| crystal | symmetry | experiment | method | result |
|---|---|---|---|---|
| Mg5NaAs | P4/nmm | - | r2SCAN+rVV10 | calculated density 2.30 g/cm³; formation energy with respect to competing phases 85 meV atom⁻¹; cohesive energy E_c 2.15 eV/atom; density of states at the Fermi energy 0.37 per eV per atom |
| Au3KS2 | P-3m1 | - | DD-r2SCANH with spin-orbit coupling | energy by which the lowest direct gap exceeds the band gap with the DD-r2SCANH functional 0.51 eV |
| YbLa2S4 | I-42d | - | r2SCAN | formation energy from the elements -2.49 eV/atom |
| β-SrCN2 | R-3m | - | r2SCAN+rVV10 | magnetization M 0.00 μB per atom |
| IrReHf2 | P4/mmm | - | r2SCAN | formation energy from the elements -0.79 eV/atom |
| Au2BaKSb2 | P-3m1 | - | r2SCAN+rVV10 | formation energy from the elements -0.75 eV/atom |
| Os2KO6 | P-1 | - | r2SCAN, from the optical spectrum | free-carrier plasma energy 1.88 eV |
| MgSeS | Pmn2_1 | - | HSE06 | calculated band gap 2.18 eV |
| RbBr3 | Pnma | formation enthalpy = -100 kcal/mol (298 K) | r2SCAN+rVV10 | formation energy from the elements -1.06 eV/atom |
| MnBr2 | Pnnm | - | r2SCAN+U+rVV10 | average volume per atom 26.4 Å³/atom |
| ZrCl3 | C2/m | ZrCl3 (phase not stated): density = 3.05 g/cm³ | r2SCAN+rVV10 | calculated density 3.22 g/cm³; formation energy with respect to competing phases 3 meV atom⁻¹; cohesive energy E_c 4.59 eV/atom |
| NbON | C2/m | - | r2SCAN | r2SCAN electronic dielectric constant 7.99 |
| CaNiO2 | R-3m | - | r2SCAN+U | formation energy from the elements -2.21 eV/atom |
| CsBrCl2 | Pnma | - | r2SCAN+rVV10 | average volume per atom 33.8 Å³/atom |
| YSeF | Pmmn | - | r2SCAN+D4 | calculated density 4.29 g/cm³; formation energy with respect to competing phases 151 meV atom⁻¹ |
| AlKO2 | I-42d | - | r2SCAN | calculated density 2.84 g/cm³; formation energy with respect to competing phases -146 meV atom⁻¹; cohesive energy E_c 5.34 eV/atom |